First-principles data

DFT-r2SCAN gives orthorhombic FeCuIr₄Al₈ (Pmmm) a formation energy of -0.67 eV/atom. DFT-r2SCAN gives SrGeTeO6 (P312) a formation energy of -2.03 eV/atom. r2SCAN+D3(BJ) predicts that a sheet of triclinic HgHI (P1) (1 ML) has a formation energy of -0.27 eV/atom. DFT-r2SCAN gives monoclinic Cs₂SrSn₂S₄ (C2/m) a formation energy of -1.30 eV/atom. DFT-HSE06 predicts that tetragonal Ca₂AgGaSe₄ (I4̄2m) has a formation energy of -1.23 eV/atom. DFT-r2SCAN gives cubic ordered In₀.₇₅Ga₀.₂₅As (Pm3̄m) a formation energy of -0.10 eV/atom. MS1 predicts that Sn4Ge4Se5Te3 (Pm) (remark: doubtful: it includes the strain energy of another functional's geometry) has a formation energy of -0.18 eV/atom. DFT (LDA) predicts that a sheet of trigonal V₂CS₂ (P3̄m1) (1 ML) (remark: doubtful: it includes the strain energy of another functional's geometry) has a formation energy of -0.91 eV/atom. DFT-HSE06 gives tetragonal YZrAs (I4/mmm) (remark: doubtful: it includes the strain energy of another functional's geometry) a formation energy of -1.14 eV/atom. DFT-r2SCAN predicts that monoclinic Rb₄CaCdSn₂ (C2/m) has a formation energy of -0.25 eV/atom. DFT-r2SCAN predicts that W2PtPd3 (Pmm2) has a formation energy of -0.13 eV/atom. DFT-HSE06 predicts that orthorhombic Sr₂Ag (Pnma) (remark: doubtful: it includes the strain energy of another functional's geometry) has a formation energy of -0.17 eV/atom. GAM predicts that tetragonal CdSnWO₆ (P4₂nm) (remark: doubtful: it includes the strain energy of another functional's geometry) has a formation energy of -1.43 eV/atom. r2SCAN+SOC gives orthorhombic ordered Pt₃Ge₁.₅Si₀.₅ (Amm2) (remark: doubtful: it includes the strain energy of another functional's geometry) a formation energy of -0.46 eV/atom. DFT-PBEsol predicts that tetragonal SrAu₄ZnIn (I4̄m2) has a formation energy of -0.44 eV/atom. vdW-DF2 gives Hf2TiRu6Fe3C3 (C2/m) (remark: doubtful: it includes the strain energy of another functional's geometry) a formation energy of -0.20 eV/atom.